| formula | symmetry | system | theory | remark | result |
|---|---|---|---|---|---|
| Rh7Pt5 | C2/m | Au substituting for Pt (next to 3 Pt and 9 Rh), 20% Au | DFT (LDA) | - | near-Fermi-level density of states (DOS, window half-width ≈ 0.4 eV) 1.608 states/eV per atom |
| Sc5Sb4Se | Immm | - | DFT-r2SCAN | - | near-Fermi-level density of states (DOS, window half-width ≈ 0.4 eV) 0.289 states/eV per atom |
| MoW2Ta2N5 | P-6m2 | - | HSE03 | - | near-Fermi-level density of states (DOS, window half-width ≈ 0.4 eV) 0.324 states/eV per atom |
| CoPtGeSi | Pmc21 | - | DFT-PBEsol | - | near-Fermi-level density of states (DOS, window half-width ≈ 0.4 eV) 0.292 states/eV per atom |
| AuPd3P8 | R-3 | S_{P} (next to 1 P and 3 Pd), 6.25% S doping | vdW-DF-C09 | - | near-Fermi-level density of states (DOS, window half-width ≈ 0.4 eV) 0.380 states/eV per atom |
| Hf2Nb2C3 | P-1 | - | HSE12s | - | near-Fermi-level density of states (DOS, window half-width ≈ 0.4 eV) 0.263 states/eV per atom |
| Mg3Pd2Ag3 | P-62m | neutral H interstitial, 24-atom cell | MS-B86bl | - | near-Fermi-level density of states (DOS, window half-width ≈ 0.4 eV) 0.311 states/eV per atom |
| TaCo2Ni | P4/mmm | - | DFT-PBEsol | - | near-Fermi-level density of states (DOS, window half-width ≈ 0.4 eV) 0.712 states/eV per atom; spin polarization around the Fermi energy -32.84 %; largest atomic spin magnetic moment 0.394 Bohr magnetons |
| YCo2Si2 | I4/mmm | Ge substituting for Si, 25% Ge | DFT-HSE06 | - | near-Fermi-level density of states (DOS, window half-width ≈ 0.4 eV) 0.239 states/eV per atom |
| Al3W | C2/m | V_{Al}^0 (site 1 of 6), calculated in a cell of 32 atoms | DFT-r2SCAN | - | near-Fermi-level density of states (DOS, window half-width ≈ 0.4 eV) 0.327 states/eV per atom |
| BaSiGe | Amm2 | - | SOGGA | - | near-Fermi-level density of states (DOS, window half-width ≈ 0.4 eV) 0.509 states/eV per atom; mixing energy relative to BaSi2 and BaGe2 in the P6/mmm structure 24.45 meV atom⁻¹ |
| Sb3AsTe3 | C2/m | neutral Sb-on-As antisite, 42-atom cell | HSE06+D3(BJ) | - | near-Fermi-level density of states (DOS, window half-width ≈ 0.4 eV) 0.112 states/eV per atom |
| EuMo6Se8 | R-3 | - | DFT-r2SCAN | - | near-Fermi-level density of states (DOS, window half-width ≈ 0.4 eV) 0.578 states/eV per atom; spin polarization around the Fermi energy 35.04 %; largest atomic spin magnetic moment 6.410 Bohr magnetons |
| FeVMg6O8 | P4/mmm | Vac_{Mg}^0 (site 3 of 3), calculated in a cell of 32 atoms | BLYP | - | near-Fermi-level density of states (DOS, window half-width ≈ 0.4 eV) 0.367 states/eV per atom; spin polarization around the Fermi energy 5.14 %; total spin magnetic moment of the cell 12.1 Bohr magnetons; largest atomic spin magnetic moment 3.487 Bohr magnetons |
| chromium gallium carbide MAX phase | P63/mmc | Sb_{Ga}, 1 out of 8 | MVS | - | near-Fermi-level density of states (DOS, window half-width ≈ 0.4 eV) 0.734 states/eV per atom; spin polarization around the Fermi energy 51.98 %; total spin magnetic moment of the cell 29.09 Bohr magnetons; largest atomic spin magnetic moment 2.114 Bohr magnetons |
| Al4Cu3AgLa2 | P-4m2 | - | DFT-PBEsol | - | near-Fermi-level density of states (DOS, window half-width ≈ 0.4 eV) 0.649 states/eV per atom |
| Al2NiSr | Cmcm | - | DFT-PBEsol | - | near-Fermi-level density of states (DOS, window half-width ≈ 0.4 eV) 0.515 states/eV per atom |
| Cu2MgSrP2 | C2/m | - | DFT-PBEsol | doubtful: it relaxed to a cell whose proportions differ from the given one's by over 8% | near-Fermi-level density of states (DOS, window half-width ≈ 0.4 eV) 0.102 states/eV per atom |
| Nb10Se3O | Amm2 | - | rVV10 | - | near-Fermi-level density of states (DOS, window half-width ≈ 0.4 eV) 0.764 states/eV per atom |
| RhIrTiMg | F-43m | Rh_{Mg}^0, calculated in a cell of 32 atoms | DFT-r2SCAN | - | near-Fermi-level density of states (DOS, window half-width ≈ 0.4 eV) 0.405 states/eV per atom |
| IrSr6Ba8 | R-3 | K_{Ba} (12-fold site), 1 out of 16 | OFR2 | - | near-Fermi-level density of states (DOS, window half-width ≈ 0.4 eV) 1.308 states/eV per atom |
| Sn2Pt9Hf | P4/mmm | Au_{Pt} (site 3 of 4), 1 out of 36 | BEEF-vdW | - | near-Fermi-level density of states (DOS, window half-width ≈ 0.4 eV) 0.279 states/eV per atom |
| La4GaSb | C2/c | - | DFT-HSE06 | - | near-Fermi-level density of states (DOS, window half-width ≈ 0.4 eV) 0.820 states/eV per atom |
| GaCa3N | Pm-3m | V_{N}^0, calculated in a cell of 35 atoms | DFT (LDA) | - | near-Fermi-level density of states (DOS, window half-width ≈ 0.4 eV) 0.735 states/eV per atom |
| SnRhZr | P-62c | - | optB88-vdW | - | near-Fermi-level density of states (DOS, window half-width ≈ 0.4 eV) 0.423 states/eV per atom |
| Y3AsSb2 | Fmmm | - | DFT-PBEsol | - | near-Fermi-level density of states (DOS, window half-width ≈ 0.4 eV) 0.137 states/eV per atom; Hill-averaged shear modulus GH 41.94 GPa; VRH Young's modulus 104.9 GPa; Poisson's ratio from the Hill-averaged bulk and shear moduli 0.251; longitudinal wave speed cL in a polycrystal 4.585 km s⁻¹; shear sound speed (polycrystalline) 2.644 km s⁻¹ |
| Fe3Co4Pt | I4/mmm | neutral Co vacancy, 32-atom cell | DFT-HSE06 | - | near-Fermi-level density of states (DOS, window half-width ≈ 0.4 eV) 0.364 states/eV per atom; spin polarization around the Fermi energy -42.94 %; total spin magnetic moment of the cell 66.13 Bohr magnetons; largest atomic spin magnetic moment 3.437 Bohr magnetons |
| Mo13Nb2Ta | P4/mmm | - | DFT-PBEsol | doubtful | near-Fermi-level density of states (DOS, window half-width ≈ 0.4 eV) 0.486 states/eV per atom |
| La8Ge5As | I-4 | C_{i}^0, calculated in a cell of 28 atoms | optB88-vdW | - | near-Fermi-level density of states (DOS, window half-width ≈ 0.4 eV) 0.620 states/eV per atom |
| PtIr3 | I4/mmm | - | rev-vdW-DF2 | - | near-Fermi-level density of states (DOS, window half-width ≈ 0.4 eV) 1.111 states/eV per atom |
| RuSr3Sb2O6 | P-3m1 | - | BLYP | - | near-Fermi-level density of states (DOS, window half-width ≈ 0.4 eV) 0.344 states/eV per atom |
| Rh2CaGe2 | I4/mmm | Ge_{i}^0, calculated in a cell of 25 atoms | HISS | - | near-Fermi-level density of states (DOS, window half-width ≈ 0.4 eV) 0.295 states/eV per atom |